1. Sr2PtTiO6 (P21/c): DFT-r2SCAN √⟨u_a²⟩ of Sr at 298 K 0.086 Å, rms displacement u_rms of Sr along [010] at T = 298 K 0.085 Å, root-mean-square displacement of strontium along the c axis at 298 K 0.082 Å, √⟨u_a²⟩ of Pt at 298 K 0.054 Å, rms displacement u_rms of Pt along [010] at T = 298 K 0.048 Å, root-mean-square displacement of platinum along the c axis at 298 K 0.048 Å
2. SrCa2N2 (P-3m1): DFT-r2SCAN root-mean-square displacement of strontium along the c axis at 298 K 0.112 Å, root-mean-square displacement of strontium perpendicular to the c axis at 298 K 0.131 Å, root-mean-square displacement of calcium along the c axis at 298 K 0.106 Å, root-mean-square displacement of calcium perpendicular to the c axis at 298 K 0.097 Å, root-mean-square displacement of nitrogen along the c axis at 298 K 0.115 Å, root-mean-square displacement of nitrogen perpendicular to the c axis at 298 K 0.103 Å
3. AgZn2BO4 (I-42m): DFT-r2SCAN root-mean-square displacement of silver along the c axis at 298 K 0.117 Å, root-mean-square displacement of silver perpendicular to the c axis at 298 K 0.101 Å, root-mean-square displacement of zinc along the c axis at 298 K 0.096 Å, root-mean-square displacement of zinc perpendicular to the c axis at 298 K 0.079 Å, root-mean-square displacement of boron along the c axis at 298 K 0.080 Å, root-mean-square displacement of boron perpendicular to the c axis at 298 K 0.070 Å
4. Mg30ZnFeO32 (P4/mmm): r²SCAN+U root-mean-square displacement of oxygen along the c axis at 298 K 0.063 Å, root-mean-square displacement of oxygen perpendicular to the c axis at 298 K 0.063 Å
5. Sr2P2S6 (P21/c): DFT-r2SCAN √⟨u_a²⟩ of Sr at 298 K 0.129 Å, rms displacement u_rms of Sr along [010] at T = 298 K 0.116 Å, root-mean-square displacement of strontium along the c axis at 298 K 0.119 Å, √⟨u_a²⟩ of P at 298 K 0.104 Å, rms displacement u_rms of P along [010] at T = 298 K 0.099 Å, root-mean-square displacement of phosphorus along the c axis at 298 K 0.101 Å
6. In2GaAs3 (I-4m2): r²SCAN+rVV10 root-mean-square displacement of indium along the c axis at 298 K 0.106 Å, root-mean-square displacement of indium perpendicular to the c axis at 298 K 0.107 Å, root-mean-square displacement of gallium along the c axis at 298 K 0.102 Å, root-mean-square displacement of gallium perpendicular to the c axis at 298 K 0.099 Å, root-mean-square displacement of arsenic along the c axis at 298 K 0.096 Å, root-mean-square displacement of arsenic perpendicular to the c axis at 298 K 0.096 Å
7. HoCrO3 (Pnma): r²SCAN+U √⟨u_a²⟩ of O at 298 K 0.068 Å, rms displacement u_rms of O along [010] at T = 298 K 0.072 Å, root-mean-square displacement of oxygen along the c axis at 298 K 0.070 Å
8. Ca3PtO6 (R-3): DFT-r2SCAN root-mean-square displacement of calcium along the c axis at 298 K 0.089 Å, root-mean-square displacement of calcium perpendicular to the c axis at 298 K 0.079 Å, root-mean-square displacement of platinum along the c axis at 298 K 0.067 Å, root-mean-square displacement of platinum perpendicular to the c axis at 298 K 0.060 Å, root-mean-square displacement of oxygen along the c axis at 298 K 0.093 Å, root-mean-square displacement of oxygen perpendicular to the c axis at 298 K 0.086 Å
9. EuPS3 (P21/c): DFT-r2SCAN √⟨u_a²⟩ of S at 298 K 0.119 Å, rms displacement u_rms of S along [010] at T = 298 K 0.116 Å, root-mean-square displacement of sulfur along the c axis at 298 K 0.113 Å
10. Ca2HfSnO6 (P21/c): DFT-r2SCAN √⟨u_a²⟩ of Sn at 298 K 0.053 Å, rms displacement u_rms of Sn along [010] at T = 298 K 0.052 Å, root-mean-square displacement of tin along the c axis at 298 K 0.052 Å, √⟨u_a²⟩ of O at 298 K 0.079 Å, rms displacement u_rms of O along [010] at T = 298 K 0.080 Å, root-mean-square displacement of oxygen along the c axis at 298 K 0.082 Å
11. LuTa3O9 (Pnma): DFT-r2SCAN √⟨u_a²⟩ of O at 298 K 0.071 Å, rms displacement u_rms of O along [010] at T = 298 K 0.077 Å, root-mean-square displacement of oxygen along the c axis at 298 K 0.073 Å
12. SrGa2B2O7 (Cmcm): DFT-r2SCAN √⟨u_a²⟩ of Sr at 298 K 0.091 Å, rms displacement u_rms of Sr along [010] at T = 298 K 0.077 Å, root-mean-square displacement of strontium along the c axis at 298 K 0.108 Å, √⟨u_a²⟩ of Ga at 298 K 0.069 Å, rms displacement u_rms of Ga along [010] at T = 298 K 0.079 Å, root-mean-square displacement of gallium along the c axis at 298 K 0.083 Å
13. CoNi8 (I4/mmm): DFT-r2SCAN root-mean-square displacement of cobalt along the c axis at 298 K 0.062 Å, root-mean-square displacement of cobalt perpendicular to the c axis at 298 K 0.064 Å, root-mean-square displacement of nickel along the c axis at 298 K 0.063 Å, root-mean-square displacement of nickel perpendicular to the c axis at 298 K 0.063 Å
14. Y2Be2SiO7 (P-421m): DFT-r2SCAN root-mean-square displacement of yttrium along the c axis at 298 K 0.065 Å, root-mean-square displacement of yttrium perpendicular to the c axis at 298 K 0.061 Å, root-mean-square displacement of beryllium along the c axis at 298 K 0.066 Å, root-mean-square displacement of beryllium perpendicular to the c axis at 298 K 0.071 Å, root-mean-square displacement of silicon along the c axis at 298 K 0.057 Å, root-mean-square displacement of silicon perpendicular to the c axis at 298 K 0.055 Å
15. Ta2S (Pbcm): DFT-r2SCAN √⟨u_a²⟩ of Ta at 298 K 0.056 Å, rms displacement u_rms of Ta along [010] at T = 298 K 0.061 Å, root-mean-square displacement of tantalum along the c axis at 298 K 0.062 Å, √⟨u_a²⟩ of S at 298 K 0.065 Å, rms displacement u_rms of S along [010] at T = 298 K 0.074 Å, root-mean-square displacement of sulfur along the c axis at 298 K 0.072 Å
16. Gd2O3 (R-3c): DFT-r2SCAN root-mean-square displacement of gadolinium along the c axis at 298 K 0.073 Å, root-mean-square displacement of gadolinium perpendicular to the c axis at 298 K 0.066 Å, root-mean-square displacement of oxygen along the c axis at 298 K 0.090 Å, root-mean-square displacement of oxygen perpendicular to the c axis at 298 K 0.081 Å